Simulation summary

We ran r2SCAN on Ge2N2O (Imm2, No. 44) and found that its ΔE_f is -0.63 eV per atom. We ran PBEsol on Mn2CoNi (P2/m, No. 10) (remark: not the ground state; doubtful: it includes the strain energy of another functional's geometry) and found that its ΔE_f is 0.17 eV per atom. When ordered Ta0.25Nb0.75C (Pm-3m, No. 221) is calculated with SevenNet-0 (machine-learned potential), the ΔE_f is -0.56 eV per atom. When ZrSiCSn (P3m1, No. 156) is calculated with LDA, the ΔE_f is 0.27 eV per atom.